First-principles data

nitrided 4H-SiC/SiO₂ stack with (0001) and (000-1) interfaces, C atom (bonded to 3 Si at 1.84 to 1.88 Å; 2.6 Å from the defect's centre; 1.0 Å into the 4H-SiC from the interface at the C face (000-1) of 4H-SiC) at interstitial H (charge 0; spin moment 1 μB; 1.0 Å into the amorphous SiO2 from the interface at the C face (000-1) of 4H-SiC) in a stack by HSE06 hybrid DFT (remark: one small model of the interface; the H stays a proton, with its electrons on the stack's own atoms) -> C IAO charge (ground state) -0.82 e